Computed values

With HSE, we obtain for C40 vanadium disilicide a theoretical band-gap energy of 0.0 eV. In experiments on it, the band gap is 0 eV (a metal, no gap).
With LDA, we obtain for hexagonal Mo2Ga2C (space group P63/mmc) a density of electronic states g(E) within roughly 0.4 eV on either side of the Fermi level of 0.405 states/eV per atom.
Calculations on the neutral arsenic vacancy (site 2 of 2) in orthorhombic Ga6P2As3Sb (space group Pmm2) (pure-element reservoirs, 24-atom supercell) with HSE (remark: doubtful: it includes the strain energy of another functional's geometry) yield a ΔE_f of 3.4 eV.
Calculations on the cubic MgTaRuIr(110) surface (space group F-43m) (19.8 Å slab) with HLE16 yield an E_vac − E_F of 4.7 eV.
Calculations on the monoclinic Ba2PdPH(100) surface (space group P21/m) (13.0 Å slab) with r²SCAN yield an ionization potential (IP) of 1.6 eV.
Calculations on the tetragonal Hf3Ru2Ni(110) surface (space group P4/mmm) (6.8 Å slab) with r²SCAN yield a surface energy of 2.2 J/m2.
Calculations on hexagonal Ti5Ge3 (space group P63/mcm) with HSE yield a density of electronic states g(E) within roughly 0.4 eV on either side of the Fermi level of 0.426 states/eV per atom.
Calculations on a titanium-on-hafnium substitution in tetragonal Hf4GeSi (space group P4/mcc) (site fraction 1/16) with optPBE-vdW yield a density of electronic states g(E) within roughly 0.4 eV on either side of the Fermi level of 0.483 states/eV per atom.